Calculated properties

Q: What does r²SCAN give for Ti6IrCu (P4/mmm)?
A: The volume per atom is 16 Å3/atom.

Task: estimate the r²SCAN result for Fe2InIrO6 (P-3m1).
Answer: E_form -1.4 eV/atom